| formula | case | method | remark | +2/0 CTL referenced to the VBM of amorphous In2O3 [eV] |
|---|---|---|---|---|
| V_O + S near the interface of a-HfO2 on a-In2O3 | 0.6 Å into the amorphous In2O3 from interface 1 | r2SCAN meta-GGA | one site in one model; the glass itself may hold the carrier; includes a wider rearrangement of the stack; the same calculation in HSE06 missed its lab check | 1.04 |